Simulation summary

Task: estimate the rev-vdW-DF2 result for the band of the antisymmetric N-C stretch of CH3 bonded to N (mixed with the rock of CH3 bonded to N; 3 modes per cell) at the reacting site before the step O-Mo(NMe2)3* → O-MoH(NMe2)2* + MeN=CH2 (earlier: Mo(NMe2)4 binds at O-H and loses NMe2 as HNMe2) on low-cristobalite SiO2(101) (single-silanol coverage: 4.9 nm⁻²) (1.6 nm² cell) (remark: such values missed their lab check in r2SCAN+rVV10).
Answer: harmonic wavenumber (intensity-weighted mean) 1135 cm-1

Task: estimate the DFT (PBEsol) result for the band of the C-H stretch of CH2 bonded to Al and C (the lower in wavenumber of 2 such; one mode per cell) at the reacting site after the step O-H* + AlEt3 → O-AlEt2* + C2H6 on HfO2(-111) (monoclinic, hydroxylated, terminal OH 2.3/nm², bridging OH 2.3/nm²) (1.3 nm² cell) (remark: not checked against measurements; the product may have lower forms).
Answer: infrared intensity (per cell, field normal to the surface) 6.6 km/mol

Task: estimate the DFT (PBEsol) result for Cl diffusion along the fcc-Rh (001) Σ5 twist grain boundary (remark: the same calculation in r2SCAN missed its lab check).
Answer: migration barrier of the pair of substitutional Cl and a vacancy on Rh sites (along [310]) 1.46 eV and migration barrier of the pair of substitutional Cl and a vacancy on Rh sites (along [-130]) 1.48 eV

Task: estimate the DFT (r2SCAN) result for the aluminum-aluminum pair (Al_{Si}–Al_{Si}) in Si (net spin 0 μB at charge 0 and 1 μB at charge -1) (remark: such barriers missed their lab check, and real ones can be far lower).
Answer: classical capture barrier from the configuration-coordinate curves (electron capture at charge 0) 0.12 eV, Marcus capture barrier (electron capture at charge 0) 0.27 eV and Marcus capture barrier (hole capture at charge -1) 0.02 eV

Q: What does binary-encounter-Bethe (BEB) theory on G0W0 levels//ωB97X-D3(BJ) give for gaseous BCl(NH2) (name: amidochloroboron) (remark: this method missed its lab check)?
A: The peak total electron-impact ionization cross section is 8.09 Å².

Task: estimate the DFT (PBEsol) result for the band of the Ga-Cl stretch of Cl bonded to Ga (one mode per cell) at the reacting site after the step HfCl4 → HfCl3* + Cl* on bare GaN(10-10) surface (1.0 nm² cell) (remark: not checked against measurements; the product may have lower forms; less sure, as it couples to atoms that were held; rough, from few k-points).
Answer: infrared intensity (per cell, summed over both in-plane directions) 27 km/mol

Task: estimate the RPBE//rev-vdW-DF2 result for the reaction Ru(acac)3* → Ru(CH3C(O)CC(CH3)O)(acac)2* + H* on Al-terminated RuAl(100) precovered with 4.3 C2H5 per nm² (1.61 nm² cell, acac: acetylacetonate) (remark: the reactant is unbound in this method, so this means little).
Answer: activation barrier from the adsorbed reactant 1.99 eV

Task: estimate the rev-vdW-DF2 result for the band of the symmetric In-O stretch of OH bonded to In and Zr (mixed with the Zr-O stretch of OH bonded to In and Zr; antisymmetric Zn-O stretch of O bonded to two Zn and Zr; one mode per cell) at the reacting site after the step O-ZrCl3* + H2O → O-ZrCl2(OH)* + HCl (earlier: ZrCl4 binds at O-H and loses Cl as HCl) on amorphous InGaZnO4 surface model (OH coverage = 6.9 nm⁻²) (1.2 nm² cell) (remark: such values missed their lab check in r2SCAN+rVV10; one small patch, and a learned potential made the glass; other bonds also changed, which the equation doesn't show; the product may have lower forms; less sure, as it couples to atoms that were held).
Answer: harmonic wavenumber 433 cm-1